Task: estimate the HSE06 result for Ga substituting for Al neighboring an Al vacancy (Ga_Al–V_Al) in w-aluminum nitride (charge -2, spin 1/2, about Cs symmetry, nucleus: Al with 4 N at 1.88 to 1.90 Å, 4.6 Å from the atom with the most spin, mean of 2 alike) (remark: the isotropic part lacks core polarization).
Answer: ²⁷Al isotropic hyperfine coupling constant 1.12 MHz and ²⁷Al anisotropic hyperfine constant b (A∥ = a + 2b) 1.06 MHz

Q: What does HSE06 give for Ir on Al's site in α-Al2O3 in R-3c (charge -3, spin 1/2, about C1 symmetry, nucleus: Al with 6 O at 1.84 to 1.97 Å, 4.44 Å from the atom with the most spin) (remark: this charge is never the stable one; the isotropic part lacks core polarization)?
A: The ²⁷Al isotropic hyperfine coupling constant is 22.7 MHz and the ²⁷Al anisotropic hyperfine constant b (A∥ = a + 2b) is 1.48 MHz.